DFT results

Calculations on Rb at the Ba position (Rb_Ba) (site 1 of 2) in 9R-barium ruthenium trioxide (11.1% Rb doping) with r²SCAN+D3(BJ) yield a density of states N(E) averaged over approximately EF ± 0.4 eV of 0.585 states/eV per atom.
With rVV10, we obtain for WSnS4 (#59) a density of states N(E) averaged over approximately EF ± 0.4 eV of 0.395 states/eV per atom, a modulus of rigidity (Hill average) of 16.71 GPa, an E_VRH of 43.78 GPa and a Poisson's ratio (Voigt–Reuss–Hill average) of 0.310.
Calculations on BaZn2AlGe (#5) with SG4 yield a density of states N(E) averaged over approximately EF ± 0.4 eV of 0.319 states/eV per atom.
Calculations on a neutral Au-on-Pd antisite (next to 2 Au and 6 Sn) in Pd2AuAgSn4 (P2/m) (32-atom cell) with r²SCAN+SOC yield a density of states N(E) averaged over approximately EF ± 0.4 eV of 0.337 states/eV per atom.
Calculations on Hg at the Al position (Hg_Al) (2-fold site) in FeAl5 (#140) (1 of 40 replaced) with vdW-DF2 yield a density of states N(E) averaged over approximately EF ± 0.4 eV of 0.593 states/eV per atom.
With DFT-PBEsol, we obtain for Cd at the Pd position (Cd_Pd) (site 2 of 4) in Pd9NiSn2 (#123) (5.56% Cd doping) a density of states N(E) averaged over approximately EF ± 0.4 eV of 0.924 states/eV per atom, a spin polarization near the Fermi level of -25.78 % and a largest single-site spin moment (m_max) of 0.734 Bohr magnetons.
Calculations on La at the Gd position (La_Gd) in GdSn3 (#123) (1 of 8 replaced) with DFT-r2SCAN yield a density of states N(E) averaged over approximately EF ± 0.4 eV of 0.506 states/eV per atom, a spin polarization near the Fermi level of -0.91 %, a net μ_spin per cell of 7.001 Bohr magnetons and a largest single-site spin moment (m_max) of 7.205 Bohr magnetons.
Calculations on IrCo6Ni5 (#65) with SCAN+rVV10 yield a density of states N(E) averaged over approximately EF ± 0.4 eV of 0.839 states/eV per atom, a spin polarization near the Fermi level of -56.16 % and a largest single-site spin moment (m_max) of 1.992 Bohr magnetons.
With DFT-HSE06, we obtain for C at the B position (C_B) in Pt3B2 (#167) (1 of 16 replaced) a density of states N(E) averaged over approximately EF ± 0.4 eV of 0.130 states/eV per atom.
With OFR2, we obtain for a neutral W vacancy (next to 1 Nb and 7 Ta) in Ta5NbW6 (Immm) (24-atom cell) a density of states N(E) averaged over approximately EF ± 0.4 eV of 0.880 states/eV per atom.
With TPSS, we obtain for Cd at the In position (Cd_In) in AgInSn (#216) (1 of 8 replaced) (remark: doubtful) a density of states N(E) averaged over approximately EF ± 0.4 eV of 0.387 states/eV per atom.
With DFT-r2SCAN, we obtain for Pt substituting for Ni in CaNiGa4 (Pmma) (1 in 4) a density of states N(E) averaged over approximately EF ± 0.4 eV of 0.285 states/eV per atom.
With DFT (LDA), we obtain for P at the N position (P_N) in Zr5Al3N (#193) (1 of 4 replaced) a density of states N(E) averaged over approximately EF ± 0.4 eV of 0.760 states/eV per atom.
With DFT-r2SCAN, we obtain for the (100) facet of Y3CuO (#63) (7.1 Å thick layer) a density of states N(E) averaged over approximately EF ± 0.4 eV of 0.792 states/eV per atom.
With DFT-PBEsol, we obtain for the neutral Cu vacancy (V_Cu) (site 2 of 2) in AgCu2I4 (#82) (35 atoms/cell) a density of states N(E) averaged over approximately EF ± 0.4 eV of 0.780 states/eV per atom.
With DFT-PBEsol, we obtain for Hf4CuS8 (#119) a density of states N(E) averaged over approximately EF ± 0.4 eV of 0.278 states/eV per atom.
Calculations on neutral Ca on the La site (Ca_La) in BaCa2LaNi (#123) (30 atoms/cell) with DFT-PBEsol yield a density of states N(E) averaged over approximately EF ± 0.4 eV of 0.979 states/eV per atom.
With SG4, we obtain for Cu4Li3 (#12) a density of states N(E) averaged over approximately EF ± 0.4 eV of 0.301 states/eV per atom.
With r²SCAN+rVV10, we obtain for WCoRh (#44) a density of states N(E) averaged over approximately EF ± 0.4 eV of 0.782 states/eV per atom, a spin polarization near the Fermi level of -39.34 % and a largest single-site spin moment (m_max) of 1.611 Bohr magnetons.
Calculations on the neutral Sn vacancy (V_Sn) (next to 3 Au and 3 Cu) in AuCuIn2Sn4 (#156) (32 atoms/cell) with DFT-PBEsol yield a density of states N(E) averaged over approximately EF ± 0.4 eV of 0.484 states/eV per atom.
With DFT-HSE06, we obtain for Fe4Pt (#87) a density of states N(E) averaged over approximately EF ± 0.4 eV of 0.344 states/eV per atom, a spin polarization near the Fermi level of -36.96 % and a largest single-site spin moment (m_max) of 3.148 Bohr magnetons.
With HISS, we obtain for Pt substituting for Au in Zr2AuAg (I4/mmm) (1 in 8) a density of states N(E) averaged over approximately EF ± 0.4 eV of 0.865 states/eV per atom.
With optB88-vdW, we obtain for TiRhP (#157) a density of states N(E) averaged over approximately EF ± 0.4 eV of 0.695 states/eV per atom.
Calculations on scandium monotelluride (ScTe) (#194) with WC yield a density of states N(E) averaged over approximately EF ± 0.4 eV of 0.691 states/eV per atom.
With DFT-HSE06, we obtain for a neutral Y vacancy in YAsTe (P4/nmm) (48-atom cell) (remark: doubtful: the cells may differ in a second way, such as a distortion that only some of them made, so their differences needn't come from the stated change) a density of states N(E) averaged over approximately EF ± 0.4 eV of 0.293 states/eV per atom.
Calculations on YWO4 (#15) with HISS yield a density of states N(E) averaged over approximately EF ± 0.4 eV of 0.190 states/eV per atom.
Calculations on As substituting for Fe in L10 NiFe (P4/mmm) (1 in 16) with DFT-PBEsol yield a density of states N(E) averaged over approximately EF ± 0.4 eV of 0.803 states/eV per atom, a spin polarization near the Fermi level of -29.01 %, a net μ_spin per cell of 47.38 Bohr magnetons and a largest single-site spin moment (m_max) of 2.590 Bohr magnetons.
Calculations on a neutral Se vacancy (site 4 of 4) in Mo3VSe8 (P-6m2) (36-atom cell) with rVV10 yield a density of states N(E) averaged over approximately EF ± 0.4 eV of 0.230 states/eV per atom, a spin polarization near the Fermi level of -20.47 %, a net μ_spin per cell of 2.733 Bohr magnetons and a largest single-site spin moment (m_max) of 0.902 Bohr magnetons.
With DFT (LDA), we obtain for In at the Ag position (In_Ag) in LaAg2Al2 (#139) (25% In doping) a density of states N(E) averaged over approximately EF ± 0.4 eV of 0.481 states/eV per atom.
With DFT-PBEsol, we obtain for Ca substituting for Nb in D022 NbPd3 (I4/mmm) (1 in 9) a density of states N(E) averaged over approximately EF ± 0.4 eV of 0.490 states/eV per atom.
Calculations on ordered Hf0.5Ti0.5Ga (#123) with DFT-PBEsol yield a density of states N(E) averaged over approximately EF ± 0.4 eV of 0.680 states/eV per atom.
With optB88-vdW, we obtain for Bi at the Sn position (Bi_Sn) in TaSnSe2 (#187) (1 of 9 replaced) a density of states N(E) averaged over approximately EF ± 0.4 eV of 0.389 states/eV per atom.